Calculated properties

bare Rh(111), surface Rh atom (bonded to 9 Rh, and to Ge and Cl of the adsorbate; 0.1 Å above the adsorbate-free surface's top heavy atom; one of 2 alike) beside reacted GeCl4 (split into Ge (on Rh) and 4 × Cl (on Rh)), coverage 1.01 per nm²; RPBE ΔSCF on r2SCAN+rVV10 geometries (remark: its lab check passed, but had no case like this; other products may be lower); binding energy E_b of the rhodium 3d5/2 level with respect to the Fermi energy after calibration to one experimental line 306.94 eV; Rh 3d5/2 core-level shift with respect to the substrate line -0.28 eV